Calculations on the (001) GaAl₂As₃ surface in Immm, orthorhombic (slab thickness = 22.4 Å) with PBEsol yield a work function φ of 4.72 eV.
With PET-OMat-S (machine-learned potential), we obtain for a two-dimensional structure of ZrSnTe₄ in P2/m, monoclinic (1 layer thick) (remark: doubtful: it includes the strain energy of another functional's geometry) a heat of formation of -0.47 eV/atom.